[a mean-field microkinetic model on optB88-vdW//rev-vdW-DF2 (worse than guessing on published processes)] molybdenum thermal ALD on the Mo(110) surface by alternating MoO₂Br₂ and (CH₃)₃CNH₂ pulses, doses: 10 Pa for 2 s then 100 Pa for 10 s, with 5 s purges (remark: this model missed its lab check; saturation is unsure, as dense layers rebuild the surface; no growth of Mo, with solid MoO2 favoured; that may be false, as this functional puts deposition too far uphill): net Mo growth per cycle at 400 °C = 0.00 atoms/nm²